First-principles data

Formula, Space group, System, Theory, Density of states within about 0.2 eV of the Fermi energy [states/eV per atom]
TaNi3 (0001) surface, R-3m, 6.4 Å slab, HISS, 0.510
Mg2Ru2Sn (100) surface, P4/mbm, 9.9 Å slab, DFT (r2SCAN), 0.821